First-principles data

Q: What does DFT (r2SCAN) give for an O atom (bonded to 1 In, 1 Ga and 2 Zn; 2.24 Å from the defect) at an O vacancy (charge 0; the missing O was bonded to 2 Ga and 1 Zn; nearest metals Ga at 1.7 Å, Ga at 1.8 Å, Zn at 1.9 Å, Zn at 2.9 Å and Zn at 3.6 Å) in amorphous InGaZnO4 of low density (5.24 g/cm³) (remark: such values missed their lab check; a learned potential made the glass)?
A: The ¹⁷O quadrupolar coupling constant C_Q is -3.11 MHz and the η (EFG) is 0.17.

Q: What does r2SCAN with semicore states give for an O atom (bonded to 1 In, 1 Ga and 1 Zn at 1.83 to 2.30 Å) in a-InGaZnO (In:Ga:Zn = 3:1:2) (quenched sample no. 6, free of defects) (remark: such values missed their lab check; a learned potential made the glass)?
A: The ¹⁷O quadrupolar coupling constant C_Q is 2.73 MHz.

Q: What does HSE06 on r2SCAN geometries give for an O atom (bonded to 3 Ga at 1.88 to 1.99 Å) in amorphous Ga$_2$O$_3$ (a-Ga$_2$O$_3$) (quenched sample no. 4, free of defects) (remark: such values missed their lab check; a learned potential made the glass)?
A: The ¹⁷O quadrupolar coupling constant C_Q is -5.43 MHz.

Task: estimate the DFT (r2SCAN) result for an O atom (bonded to 2 In and 2 Zn at 1.95 to 2.40 Å) in a-InGaZnO (In:Ga:Zn = 1:1:4) (quenched sample no. 3, free of defects) (remark: such values missed their lab check; a learned potential made the glass).
Answer: ¹⁷O quadrupolar coupling constant C_Q -3.27 MHz and η (EFG) 0.81

Task: estimate the LAK on r2SCAN geometries result for an O atom (bonded to 3 In; 2.87 Å from the defect) at an O vacancy (charge +2; the missing O was bonded to 3 In and 1 Zn; nearest metals In at 2.1 Å, In at 2.2 Å, Zn at 2.4 Å, In at 2.8 Å and Zn at 3.5 Å) in amorphous In-Ga-Zn oxide (In:Ga:Zn = 1:1:2) (remark: such values missed their lab check; a learned potential made the glass; includes a lasting rearrangement of the glass).
Answer: ¹⁷O quadrupolar coupling constant C_Q 5.28 MHz

Task: estimate the r2SCAN with semicore states result for an O atom (bonded to 2 In and 1 Ga at 1.92 to 2.14 Å) in a-InGaZnO (In:Ga:Zn = 4:2:3) (quenched sample no. 2, free of defects) (remark: such values missed their lab check; a learned potential made the glass).
Answer: ¹⁷O quadrupolar coupling constant C_Q 6.43 MHz

Task: estimate the LAK on r2SCAN geometries result for an O atom (of a hydroxyl; neighbours Zn at 1.92 Å (which has 3 O), Zn at 2.04 Å (5 O); H at 0.990 Å; 0.99 Å from the defect) at an O vacancy holding two H (charge +2; as one H on metal and a hydroxyl; the missing O was bonded to 1 In, 1 Ga and 2 Zn; nearest metals Ga at 1.9 Å, Zn at 2.0 Å, Zn at 2.2 Å, In at 3.1 Å and Ga at 3.5 Å) in a-InGaZnO (In:Ga:Zn = 1:3:6) (remark: such values missed their lab check; a learned potential made the glass; the sign means little, as η is near 1).
Answer: ¹⁷O quadrupolar coupling constant C_Q -4.61 MHz and η (EFG) 0.77

Q: What does LAK on r2SCAN geometries give for an O atom (bonded to 1 In and 3 Zn; 3.32 Å from the defect) at an O vacancy holding one H (charge +1; as H on metal; the missing O was bonded to 4 In; nearest metals In at 1.9 Å, In at 2.2 Å, In at 2.5 Å, Zn at 2.9 Å and In at 2.9 Å) in amorphous indium zinc oxide with an atomic In:Zn ratio of 1:2 (remark: such values missed their lab check; a learned potential made the glass)?
A: The ¹⁷O quadrupolar coupling constant C_Q is 3.50 MHz.

Q: What does HSE06 on r2SCAN geometries give for an O atom (bonded to 1 In, 1 Ga and 2 Zn at 1.85 to 2.20 Å) in a-InGaZnO (In:Ga:Zn = 2:1:1) (quenched sample no. 3, free of defects) (remark: such values missed their lab check; a learned potential made the glass)?
A: The ¹⁷O quadrupolar coupling constant C_Q is 3.04 MHz.

Task: estimate the HSE06 on r2SCAN geometries result for an O atom (bonded to 1 In, 2 Ga and 1 Zn; 3.39 Å from the defect) at an O vacancy holding one H (charge -1; as H on metal; the missing O was bonded to 3 In and 1 Zn; nearest metals Ga at 1.7 Å, In at 1.7 Å, In at 2.5 Å, In at 2.9 Å and Zn at 3.2 Å) in amorphous In-Ga-Zn oxide (In:Ga:Zn = 4:1:1) (remark: such values missed their lab check; a learned potential made the glass; metals trap two of the electrons, and in HSE06 such forms are almost never as stable as charge +1).
Answer: ¹⁷O quadrupolar coupling constant C_Q 1.55 MHz

Task: estimate the DFT (r2SCAN) result for an O atom (neighbours Ga at 1.82 Å (which has 4 O), In at 2.11 Å (5 O), In at 2.27 Å (6 O); 2.36 Å from the defect) at interstitial H (charge -1; as H on metal; nearest metals In at 2.0 Å, Ga at 2.1 Å, In at 2.2 Å, Ga at 2.6 Å and Ga at 3.0 Å) in a-InGaZnO (In:Ga:Zn = 2:2:1) (remark: such values missed their lab check; a learned potential made the glass; usually not the lowest form at this charge).
Answer: ¹⁷O quadrupolar coupling constant C_Q -5.05 MHz and η (EFG) 0.87

Task: estimate the DFT (r2SCAN) result for an O atom (bonded to 1 In and 3 Zn at 1.92 to 2.12 Å) in amorphous In-Ga-Zn oxide (In:Ga:Zn = 5:1:6) (defect-free, quenched sample 4) (remark: such values missed their lab check; a learned potential made the glass).
Answer: ¹⁷O quadrupolar coupling constant C_Q -2.38 MHz and η (EFG) 0.20

Task: estimate the DFT (r2SCAN) result for an O atom (bonded to 2 In and 1 Ga; 3.60 Å from the defect) at interstitial H (charge +1; as a hydroxyl; nearest metals Zn at 2.4 Å, In at 2.6 Å, Ga at 2.6 Å, In at 2.7 Å and In at 2.8 Å) in a-InGaZnO (In:Ga:Zn = 10:1:1) (remark: such values missed their lab check; a learned potential made the glass).
Answer: ¹⁷O quadrupolar coupling constant C_Q 2.56 MHz and η (EFG) 0.82

Task: estimate the LAK on r2SCAN geometries result for an O atom (bonded to 1 In and 2 Ga; 2.84 Å from the defect) at an O vacancy holding one H (charge -1; as H on metal; the missing O was bonded to 3 In; nearest metals In at 1.7 Å, In at 1.9 Å, In at 2.4 Å, Ga at 3.4 Å and In at 3.4 Å) in amorphous indium gallium oxide with an atomic In:Ga ratio of 1:1 (remark: such values missed their lab check; a learned potential made the glass; metals trap two of the electrons, and in HSE06 such forms are almost never as stable as charge +1).
Answer: ¹⁷O quadrupolar coupling constant C_Q 5.40 MHz

Q: What does DFT (r2SCAN) give for an O atom (bonded to 2 In and 2 Ga at 1.89 to 2.27 Å) in amorphous In-Ga-Zn oxide (In:Ga:Zn = 2:1:2) (defect-free, quenched sample 4) (remark: such values missed their lab check; a learned potential made the glass)?
A: The ¹⁷O quadrupolar coupling constant C_Q is -2.58 MHz and the η (EFG) is 0.88.

Task: estimate the HSE06 on r2SCAN geometries result for an O atom (bonded to 2 In and 2 Ga; 3.77 Å from the defect) at an O vacancy holding one H (charge -1; as H on metal; the missing O was bonded to 2 In and 2 Ga; nearest metals Ga at 1.9 Å, Ga at 2.4 Å, In at 2.5 Å, In at 2.6 Å and In at 2.7 Å) in amorphous indium gallium oxide with an atomic In:Ga ratio of 1:2 (remark: such values missed their lab check; a learned potential made the glass; metals trap two of the electrons, and in HSE06 such forms are almost never as stable as charge +1).
Answer: ¹⁷O quadrupolar coupling constant C_Q -2.13 MHz